First-principles data

Compound & Case & Functional & Remark & Summed IAO partial charge of the outer waters [e] \\
\hline
[Pt(NH$_{3}$)$_{2}$(OH)(H$_{2}$O)]⁺(aq) & square planar, singlet & ωB97M-V/SMD//B3LYP-D4 with 12 explicit outer waters & - & 0.10 \\
aqueous [Ge(C3H3O4)(OH)3(H2O)] & trigonal bipyramidal, singlet, ligand bound by 1 carboxyl O, protonated at carboxyl O; ligand, in any protonation state: malonate & ωB97M-V/SMD//B3LYP-D4 with 12 explicit outer waters & - & 0.07 \\
aqueous [AsCl3(H2O)] & seesaw, singlet & ωB97M-V/SMD//B3LYP-D4 with 12 explicit outer waters & - & 0.08 \\
[Ni(S$_{2}$O$_{3}$)(H$_{2}$O)$_{5}$] species in an aqueous medium & octahedral, triplet, ligand bound by 1 S; ligand, in any protonation state: thiosulfate & ωB97M-V/SMD//B3LYP-D4 with 12 explicit outer waters & - & 0.11 \\
[VO$_{2}$(H$_{2}$PO$_{4}$)(H$_{2}$O)$_{3}$] species in an aqueous medium & octahedral, singlet, ligand bound by 1 phosphoryl O, protonated at phosphoryl O ×2; ligand, in any protonation state: phosphate & ωB97M-V/SMD//B3LYP-D4 with 12 explicit outer waters & - & 0.24 \\
aqueous [TaCl2(OH)4]⁻ & octahedral, singlet & ωB97M-V/SMD//B3LYP-D4 with 12 explicit outer waters & - & -0.05 \\
Cu(C$_{6}$H$_{6}$NO$_{6}$)(H$_{2}$O)²⁻ ion in water solution & trigonal bipyramidal, singlet, ligand bound by 1 amine N and 3 carboxyl O; ligand, in any protonation state: nitrilotriacetate & ωB97M-V/SMD//B3LYP-D4 with 12 explicit outer waters & - & -0.64 \\
[Al(H$_{2}$NSO$_{3}$)(H$_{2}$O)$_{5}$]²⁺(aq) & octahedral, singlet, ligand bound by 1 sulfuryl O; ligand, in any protonation state: sulfamate & ωB97M-V/SMD//B3LYP-D4 with 12 explicit outer waters & - & 0.77 \\
[Cu(C$_{3}$H$_{3}$O$_{4}$)(H$_{2}$O)$_{4}$]⁺(aq) & square pyramidal, doublet, ligand bound by 1 carboxyl O, protonated at carboxyl O; ligand, in any protonation state: malonate & ωB97M-V/SMD//B3LYP-D4 with 12 explicit outer waters & - & 0.36 \\
aqueous [Co(C$_{6}$H$_{5}$N$_{3}$)(H$_{2}$O)$_{5}$]³⁺ ion & octahedral, singlet, ligand bound by 1 ring N, protonated at ring N; ligand, in any protonation state: benzotriazole & ωB97M-V/SMD//B3LYP-D4 with 12 explicit outer waters & - & 0.89 \\
aqueous [Zr(NCS)(OH)3(H2O)2] & octahedral, singlet, ligand bound by 1 N; ligand, in any protonation state: thiocyanate & ωB97M-V/SMD//B3LYP-D4 with 12 explicit outer waters & - & 0.19 \\
[Co(H$_{2}$PO$_{4}$)$_{2}$(H$_{2}$O)$_{4}$] species in an aqueous medium & octahedral, quartet, ligand bound by 2 phosphoryl O, protonated at phosphoryl O ×4; ligand, in any protonation state: phosphate & ωB97M-V/SMD//B3LYP-D4 with 12 explicit outer waters & - & 0.23 \\
[MoO$_{2}$(C$_{6}$H$_{6}$O$_{7}$)(OH)]− in water & octahedral, singlet, ligand bound by 1 alcohol O and 2 carboxyl O, protonated at carboxyl O ×2; ligand, in any protonation state: citrate & ωB97M-V/SMD//B3LYP-D4 with 12 explicit outer waters & - & -0.10 \\
[Co(C$_{3}$H$_{2}$O$_{4}$)(H$_{2}$O)$_{4}$]⁺(aq) & octahedral, singlet, ligand bound by 2 carboxyl O; ligand, in any protonation state: malonate & ωB97M-V/SMD//B3LYP-D4 with 12 explicit outer waters & a structure keeps a stray imaginary mode & 0.50 \\
[Hg(C$_{2}$H$_{8}$N$_{2}$)(H$_{2}$O)$_{4}$]²⁺(aq) & octahedral, singlet, ligand bound by 2 amine N; ligand, in any protonation state: ethylenediamine & ωB97M-V/SMD//B3LYP-D4 with 12 explicit outer waters & - & 0.35 \\
aqueous [Fe(C$_{3}$H$_{3}$NS)(H$_{2}$O)$_{5}$]³⁺ ion & octahedral, sextet, ligand bound by 1 ring N; ligand, in any protonation state: thiazole & ωB97M-V/SMD//B3LYP-D4 with 12 explicit outer waters & - & 0.87 \\
[VO(O$_{2}$)$_{2}$(H$_{2}$O)]− in water & roughly pentagonal pyramidal, singlet, ligand bound by 4 O; ligand, in any protonation state: peroxide & ωB97M-V/SMD//B3LYP-D4 with 12 explicit outer waters & - & -0.15 \\
[Mn(C$_{2}$H$_{2}$N$_{3}$)(H$_{2}$O)$_{5}$]⁺(aq) & octahedral, sextet, ligand bound by 1 ring N; ligand, in any protonation state: 1,2,4-triazole & ωB97M-V/SMD//B3LYP-D4 with 12 explicit outer waters & - & 0.39 \\
[Ce(H$_{3}$SiO$_{4}$)(OH)(H$_{2}$O)$_{6}$]⁺(aq) & square antiprismatic, doublet, ligand bound by 1 O, protonated at O ×3; ligand, in any protonation state: silicate & ωB97M-V/SMD//B3LYP-D4 with 12 explicit outer waters & - & 0.15 \\
[Cu(C$_{2}$H$_{4}$NO$_{2}$)(H$_{2}$O)$_{4}$]⁺(aq) & octahedral, doublet, ligand bound by 1 amine N and 1 carboxyl O; ligand, in any protonation state: glycinate & ωB97M-V/SMD//B3LYP-D4 with 12 explicit outer waters & - & 0.22 \\
aqueous [Al(C5H7O2)(H2O)4]²⁺ & octahedral, singlet, ligand bound by 2 carbonyl O; ligand, in any protonation state: acetylacetonate & ωB97M-V/SMD//B3LYP-D4 with 12 explicit outer waters & - & 0.64 \\
[Cu(C$_{2}$H$_{3}$O$_{2}$)(OH)(H$_{2}$O)$_{3}$] species in an aqueous medium & square pyramidal, doublet, ligand bound by 1 carboxyl O; ligand, in any protonation state: acetate & ωB97M-V/SMD//B3LYP-D4 with 12 explicit outer waters & - & -0.08 \\
[MnCl(H$_{2}$O)$_{5}$]⁺(aq) & octahedral, sextet & ωB97M-V/SMD//B3LYP-D4 with 12 explicit outer waters & - & 0.40 \\
aqueous [Ni(C2H4NO2)(H2O)4]⁺ & octahedral, triplet, ligand bound by 1 O on N and 1 carbonyl O, protonated at amide N; ligand, in any protonation state: acetohydroxamate & ωB97M-V/SMD//B3LYP-D4 with 12 explicit outer waters & - & 0.20 \\
aqueous [SnCl2(OH)4]²⁻ & octahedral, singlet & ωB97M-V/SMD//B3LYP-D4 with 12 explicit outer waters & - & -0.53 \\
[Ga(C$_{6}$H$_{5}$O$_{3}$)(H$_{2}$O)$_{4}$]²⁺(aq) & octahedral, singlet, ligand bound by 1 carbonyl O and 1 phenolic O; ligand, in any protonation state: maltolate & ωB97M-V/SMD//B3LYP-D4 with 12 explicit outer waters & - & 0.61 \\
[Ce(C$_{3}$H$_{3}$O$_{4}$)(H$_{2}$O)$_{7}$]²⁺(aq) & capped square antiprismatic, doublet, ligand bound by 2 carboxyl O, protonated at carboxyl O; ligand, in any protonation state: malonate & ωB97M-V/SMD//B3LYP-D4 with 12 explicit outer waters & - & 0.53 \\
MoO$_{2}$(C$_{2}$O$_{4}$)$_{2}$²⁻ ion in water solution & octahedral, singlet, ligand bound by 4 carboxyl O; ligand, in any protonation state: oxalate & ωB97M-V/SMD//B3LYP-D4 with 12 explicit outer waters & - & -0.38 \\
[TaF$_{2}$(OH)$_{3}$(H$_{2}$O)] species in an aqueous medium & octahedral, singlet & ωB97M-V/SMD//B3LYP-D4 with 12 explicit outer waters & - & 0.25 \\
[Sb(C$_{6}$H$_{6}$O$_{7}$)(OH)(H$_{2}$O)] species in an aqueous medium & square pyramidal, singlet, ligand bound by 1 alcohol O and 2 carboxyl O, protonated at carboxyl O ×2; ligand, in any protonation state: citrate & ωB97M-V/SMD//B3LYP-D4 with 12 explicit outer waters & - & -0.07 \\
[Cu(C$_{2}$H$_{8}$N$_{2}$)(H$_{2}$O)]⁺(aq) & trigonal planar, singlet, ligand bound by 2 amine N; ligand, in any protonation state: ethylenediamine & ωB97M-V/SMD//B3LYP-D4 with 12 explicit outer waters & - & 0.21 \\
[Cu(C$_{4}$H$_{5}$NO$_{4}$)(H$_{2}$O)]− in water & T-shaped, singlet, ligand bound by 1 amine N and 1 carboxyl O; ligand, in any protonation state: L-aspartate & ωB97M-V/SMD//B3LYP-D4 with 12 explicit outer waters & - & -0.34 \\